First-principles data

Task: estimate the r2SCAN+rVV10 result for the band of the bend of OH bonded to Si (mixed with the Si-O stretch of OH bonded to Si; the higher in wavenumber of 2 such; one mode per cell) at the reacting site before the step O-HfCl3* + NH3 → O-HfCl2(NH2)* + HCl (earlier: HfCl4 binds at O-H and loses Cl as HCl) on (101)-oriented alpha-cristobalite SiO2 with 4.9 Q3 Si-OH surface sites per nm² (in-plane cell area of 1.6 nm²).
Answer: share of the named motion in the band 58 %

Task: estimate the r2SCAN+rVV10 result for the band of the bend of CH bonded to two C and two Mo (the 7th highest in wavenumber of 7 such; 3 modes per cell) at the reacting site before the step C5H5* → C5H4* + H* (earlier: Cp is adsorbed alone) on bare Mo(110) (1.1 nm² cell).
Answer: share of the named motion in the band 72 %

Q: What does r2SCAN+rVV10 give for the band of the rock of CH2 bonded to two C (the higher in wavenumber of 2 such; one mode per cell) at the reacting site after the step Ru(chd)(CO)3 → Ru(chd)(CO)2* + CO (chd = 1,3-cyclohexadiene) on NH2/NH-terminated β-Si3N4(0001) (6.0 NH2 nm⁻², 6.0 NH nm⁻²) (in-plane cell area of 1.5 nm²) (remark: the product may have lower forms)?
A: The share of the named motion in the band is 70 %.

Q: What does r2SCAN+rVV10 give for the band of the bend of OH bonded to Hf (one mode per cell) at the reacting site before the step O-H* + TaCl5 → O-TaCl4* + HCl on hydroxyl-terminated monoclinic HfO2(-111) with 2.3 terminal and 2.3 bridged OH per nm² (in-plane cell area of 1.3 nm²)?
A: The share of the named motion in the band is 79 %.

Q: What does r2SCAN+rVV10 give for the band of the wag of CH2 bonded to C and Ir (mixed with the rock of CH3 bonded to C; one mode per cell) at the reacting site after the step ZnEt2 → ZnEt* + Et* on bare Ir(111) (1.0 nm² cell) (remark: noisy force constants; the product may have lower forms)?
A: The share of the named motion in the band is 61 %.

Task: estimate the r2SCAN+rVV10 result for the band of the skeletal bend at CH bonded to two C and N (mixed with the rock of CH3 bonded to C; Ru-N stretch of N bonded to two C and Ru; the highest in wavenumber of 3 such; one mode per cell) at the reacting site after the step SiH3(NiPr2) → SiH3* + NiPr2* on adsorbate-free Ru(0001) (in-plane cell area of 1.0 nm²) (remark: the product may have lower forms).
Answer: share of the named motion in the band 47 %

Q: What does r2SCAN+rVV10 give for the band of the bend of OH bonded to Al and Hf (one mode per cell) at the reacting site after the step O-H* + HfCl4 → O-HfCl3* + HCl on amorphous Al2O3 with a surface OH density of 7.2 nm⁻² (in-plane cell area of 1.1 nm²) (remark: one small patch, and a learned potential made the glass; other bonds also changed, which the equation doesn't show; the product may have lower forms)?
A: The share of the named motion in the band is 75 %.